With MACE-MPA-0 (machine-learned potential), we obtain for Hf4Ti3N7 (R-3m) a volume of 11 Å³/atom.

Calculations on CaPbTi2O6 (P4mm) with HSE yield a calculated smallest direct gap of 3.724 eV.

Calculations on CuInF4 (C2/m) ((001) biaxial strain, ε = -0.8%) with PET-OMat-S+D3(BJ) (machine-learned potential) (remark: without LO-TO splitting) yield a top optical phonon of 447 cm-1.

With GGA-PBE, we obtain for In6Ga2Te7S (Amm2) (+1% uniaxial strain along [100]) a volume of 32 Å³/atom.

With PBEsol+D3(BJ), we obtain for Mg3CTe (Pm-3m) a calculated band gap of 0.7 eV.

Calculations on ordered W0.5Mo0.5Te2 (P21/m) with GGA-PBEsol yield a density of states within about 0.4 eV of the Fermi level of 0.336 states/eV per atom.

Calculations on ordered Hf0.5Zr0.5O2 (P-4m2) ((001) biaxial strain, ε = +2%) with HSE06@PBE yield a calculated band gap of 5.9 eV.

Calculations on Ba2LaNbO6 (C2/m) with MACE-MPA-0 (machine-learned potential) yield a shear modulus (Hill average) of 43.29 GPa, a Young's modulus (Hill average) of 115.8 GPa, a Poisson's ratio (Hill average) of 0.338, a longitudinal speed of sound in a polycrystal of 5.425 km/s, a transverse speed of sound in a polycrystal of 2.686 km/s and an elastic Debye temperature of 351.4 K.